Calculated properties

1. amorphous InGaZnO4 (a-InGaZnO4), Zn atom (bonded to 4 O; to 5 O without the defect; 2.29 Å from the defect) at an O vacancy holding one H (charge +1; as H on metal; the missing O was bonded to 1 In, 1 Ga and 2 Zn; nearest metals Zn at 2.1 Å, Ga at 2.1 Å, In at 2.1 Å, Zn at 2.3 Å and Zn at 3.3 Å): LAK on r2SCAN geometries (remark: such values missed their lab check; a learned potential made the glass) nuclear quadrupole coupling constant C_Q of ⁶⁷Zn 30.4 MHz